With a learned potential, harmonic, on a structure that the potential relaxed and DFT didn't, we obtain for K2MnF6 [Fm-3m] a MLIP-predicted lowest ω_opt(Γ) (< 0 if imaginary) of 53 cm⁻¹, a highest Γ-point phonon frequency without LO-TO splitting (machine-learning potential) of 645 cm⁻¹, a MLIP-predicted frequency of the softest cell-doubling mode (negative for an unstable mode) of 46 cm⁻¹, an imaginary soft-mode frequency from an ML potential (most negative value, 0 if none) of 0 cm⁻¹, an upper limit of the phonon spectrum predicted by an ML potential of 705 cm⁻¹ and a ⟨ωph⟩ (ML potential) of 275 cm⁻¹.

With derived from AMSET without the carriers' screening of phonons (r2SCAN's bands fitted to HSE06's, with spin-orbit coupling), and from the phonons' Boltzmann equation (r2SCAN), we obtain for MgCdSe2 [Pna21] (temperature: 300) an n-type zT_max at 900 K with κ_lat extrapolated from 300 K of 0.222.

With r2SCAN, we obtain for LiTi4O8 [Cm] a bulk elastic modulus of 187 GPa.

With RPBE against the same mixture relaxed again, we obtain for Ti4N5 [I4/m] (compare: mixture) a RPBE energy relative to the mixture of competing phases of 66 meV/atom.